DFT results

O vacancy close to the o-Hf0.5Zr0.5O2(100)/a-SiO2 heterointerface, 0.3 Å into the orthorhombic Hf0.5Zr0.5O2 from interface 1, at a site bonded to 1 Hf + 1 Si + 1 Zr by TASK (remark: one site in one model; a metastable level in HSE06; the same calculation in HSE06 missed its lab check) -> thermodynamic transition level (+2/+1) with respect to the valence band maximum of orthorhombic Hf0.5Zr0.5O2 4.04 eV, thermodynamic transition level (+1/0) with respect to the valence band maximum of orthorhombic Hf0.5Zr0.5O2 2.88 eV